First-principles data

clean Ru(0001) surface, (cyclopentadienyl)tris(dimethylamido)hafnium adsorbed on a full inhibitor layer of trichloro(propyl)silane (bound by Si(nPr)Cl3 → SiC3H7Cl* + 2 Cl*; 1.3 per nm²), less one molecule per cell,, slab cell with a surface area of 1.57 nm² by optB88-vdW//r2SCAN+rVV10 (remark: not checked against measurements; the inhibitors move aside, over an unknown barrier) => adsorption energy for molecular (undissociated) adsorption, negative if favorable -2.96 eV